Computed values

| Crystal | System | Theory | Remark | Net s spin on the atom (in its PAW sphere) [electrons] | Net p spin on the atom (in its PAW sphere) [electrons] |
|---|---|---|---|---|---|
| amorphous InGaZnO4 | O atom (neighbours Ga at 1.88 Å (which has 3 O), Zn at 2.00 Å (4 O), Zn at 2.07 Å (4 O), In at 2.29 Å (6 O); 2.72 Å from the defect) at an O vacancy (charge +1; the missing O was bonded to 1 In, 1 Ga and 2 Zn; nearest metals Ga at 1.9 Å, Zn at 2.3 Å, In at 2.4 Å, Zn at 2.4 Å and In at 3.6 Å) | LAK on r2SCAN geometries | a learned potential made the glass; it may ionize in a larger cell; this form is never the stable one in HSE06 | 0.010 | 0.062 |